GGA-PBE run on HfPbO₄ (Cmmm, No. 65) finished: formation enthalpy = -2.17 eV per atom
PBE+D3(BJ) run on ordered AlTe₀.₅Se₀.₅ (R3m, No. 160) finished: directionally averaged hole effective mass (harmonic mean) = 0.327 m0, Hill shear modulus = 17.03 GPa, isotropic Young's modulus in the Voigt–Reuss–Hill (VRH) scheme = 42.54 GPa, stiffness matrix element C11 = 80.82 GPa, stiffness matrix element C12 = 21.03 GPa
GW (G₀W₀@PBEsol) run on ordered CsI₀.₅Br₀.₅ (P4/mmm, No. 123) finished: computed band gap E_g = 5.68 eV
GGA-PBEsol run on FePtNi₆ (P4/mmm, No. 123), sheared by +2.4% between the [110] and [001] axes finished: net magnetization = 0.86 μ_B/atom